Sc4Sb3AsO12 (space group R3m) by MS2 (remark: doubtful: it includes the strain energy of another functional's geometry) -> formation energy referenced to the R3m phases of ScAsO3 and ScSbO3 2.155 meV per atom